Computed values

Ga5ScN6 [No. 146], at the lattice parameters of Ga5AlN6 / r2SCAN (remark: without LO-TO splitting) / highest zone-center phonon frequency 746 cm-1
CuAl4 [No. 139] / PBE / calculated band gap 0.00 eV
In4Te2SeS [Pm] / PBE+D3(BJ) / lattice constant a 7.129 Å / lattice constant b 4.158 Å / lattice constant c 8.924 Å / density 5.431 g/cm³ / mean distance to the nearest neighbour 2.670 Å / β of the conventional cell 107.4 °
TiWS3Se [No. 156] / PBE+D3(BJ) / formation energy -1.02 eV/atom
W2S3Te [P3m1], +1% uniaxial strain along [1-100] / rev-vdW-DF2 / mean transverse strain -0.183 %
HgSnBr6, atomically thin sheet / PBE / calculated band gap 1.89 eV
ScInSi2O7 [No. 5], +3% shear deformation between [010] and [001] / PBE / energy relative to the unstrained cell 2.902 meV/atom / shear stress 2.521 GPa
Ga2NAs [P-4m2], +2.25% shear strain between [001] and [110] / PBE / energy relative to the unstrained cell 1.767 meV/atom / shear stress 1.479 GPa